* Fe3Mn [Pmma]: GGA-PBEsol N(E) within ~0.4 eV of EF 1.147 states/eV per atom, degree of spin polarisation around EF 39.72 %, largest atomic spin magnetic moment 2.212 Bohr magnetons, relative energy vs. Fm-3m ordering -11.38 meV per atom
* Sr2CaCoS6 [P21/c]: GGA-PBEsol N(E) within ~0.4 eV of EF 0.712 states/eV per atom, degree of spin polarisation around EF -27.32 %, modulus of rigidity (Hill average) 20.13 GPa, Hill-averaged Young's modulus 53.57 GPa, largest atomic spin magnetic moment 0.465 Bohr magnetons, ν_VRH 0.331
* Sr7In3O2 [Cmmm], -2% uniaxial strain along [100]: GGA-PBEsol N(E) within ~0.4 eV of EF 0.455 states/eV per atom, E_strain 1.956 meV per atom, uniaxial stress σ (positive in tension) -1.117 GPa
* Ga2Sb4N3P3 [P3m1]: HSEsol N(E) within ~0.4 eV of EF 0.302 states/eV per atom
* MgCo6As4 [P-6m2]: PBEsol+SOC N(E) within ~0.4 eV of EF 0.675 states/eV per atom
* W2MoSiC4 [P3m1], P3m1 order with 40% unlike pairs: optB88-vdW N(E) within ~0.4 eV of EF 0.561 states/eV per atom
* BiSnMg8Ba4As6 [I-42m]: r²SCAN N(E) within ~0.4 eV of EF 0.410 states/eV per atom
* Rh2ZnPtBi8 [I4/mmm]: HSE03 N(E) within ~0.4 eV of EF 0.307 states/eV per atom
* Nb2Ta2SiC2 [R3m], 14% unlike-species pairs, R3m ordering: GGA-PBEsol N(E) within ~0.4 eV of EF 0.602 states/eV per atom, energy relative to the R3m ordering with 43% unlike pairs -5.633 meV per atom
* AuNiCr2 [P4/mmm]: r²SCAN N(E) within ~0.4 eV of EF 1.184 states/eV per atom, largest atomic spin magnetic moment 3.407 Bohr magnetons
* Co6ZrP4 [P-6m2]: r²SCAN N(E) within ~0.4 eV of EF 0.646 states/eV per atom
* Nb2FePb3O9 [P-3m1]: r²SCAN+rVV10 N(E) within ~0.4 eV of EF 0.169 states/eV per atom, degree of spin polarisation around EF -84.76 %, largest atomic spin magnetic moment 3.767 Bohr magnetons
* Ba4TeSI2 [P-1]: HSE06 N(E) within ~0.4 eV of EF 0.386 states/eV per atom
* NbTa [P4/mmm]: GGA-PBEsol N(E) within ~0.4 eV of EF 1.385 states/eV per atom, relative energy vs. Fd-3m ordering -1.901 meV per atom
* Sn4S5Se2Te [P3m1], [11-20] axis strained uniaxially by -0.75%: LDA N(E) within ~0.4 eV of EF 0.161 states/eV per atom
* Sc3HfCo4 [Pmmm], spins alternating (100) planes: GAM N(E) within ~0.4 eV of EF 0.599 states/eV per atom, largest atomic spin magnetic moment 0.634 Bohr magnetons
* Mn3V6TiZr2 [Immm], [001] axis strained uniaxially by -0.5%: GGA-PBEsol N(E) within ~0.4 eV of EF 1.046 states/eV per atom, E_strain 0.219 meV per atom, uniaxial stress σ (positive in tension) -1.158 GPa
* Bi3AlNi12 [P4/mmm]: MS-PBEl N(E) within ~0.4 eV of EF 0.776 states/eV per atom
* CrGa2TeO8 [Cmmm], +2.4% equibiaxial strain in (001): GGA-PBEsol N(E) within ~0.4 eV of EF 0.193 states/eV per atom, degree of spin polarisation around EF 89.94 %, largest atomic spin magnetic moment 1.967 Bohr magnetons, average in-plane stress (tensile positive) 7.583 GPa
* NiPdZn10 [Imm2], +0.75% uniaxial strain along [010]: r²SCAN N(E) within ~0.4 eV of EF 0.274 states/eV per atom, E_strain 0.364 meV per atom, uniaxial stress σ (positive in tension) 1.064 GPa
* ZnFe8Zr3 [R3m], ferromagnetic order: r²SCAN N(E) within ~0.4 eV of EF 0.625 states/eV per atom, degree of spin polarisation around EF -17.64 %, largest atomic spin magnetic moment 2.261 Bohr magnetons
* La6As2SbBi3 [C2/m], +2% equibiaxial strain in (010): GGA-PBEsol N(E) within ~0.4 eV of EF 0.249 states/eV per atom, E_strain 8.278 meV per atom, average in-plane stress (tensile positive) 1.982 GPa
* Ni7Pt3Fe2 [C2/m]: r²SCAN N(E) within ~0.4 eV of EF 0.746 states/eV per atom, degree of spin polarisation around EF -59.75 %, modulus of rigidity (Hill average) 103.6 GPa, Hill-averaged Young's modulus 268.2 GPa, largest atomic spin magnetic moment 3.324 Bohr magnetons, ν_VRH 0.295
* Pb2AgCu3Te6 [P1], [001] axis strained uniaxially by +3%: OFR2 N(E) within ~0.4 eV of EF 0.565 states/eV per atom